Simulation summary

hydrogenated amorphous carbon (a-C:H) with 36% H (modelled as C96H54), one Kr atom, at one cell's lowest site, centred 2.79 Å from the nearest atom of the undisturbed glass, closest contact Kr to H 2.81 Å by r2SCAN+rVV10 (remark: not checked against measurements; the glass is a bond-switching model) → incorporation energy relative to the isolated gas species (negative if bound) -0.34 eV, zero-point energy correction to the solution energy 0.01 eV
loss of one H atom from adsorbed AlHCl2 to the surface, forming AlCl2* and H*, on Al-terminated CuAl2(001) (θ phase) by optB88-vdW//rev-vdW-DF2 (remark: the same calculation in rev-vdW-DF2 missed its lab check) → E_a from the adsorbed reactant 0.39 eV, transition-state energy relative to the gas-phase reactant -1.37 eV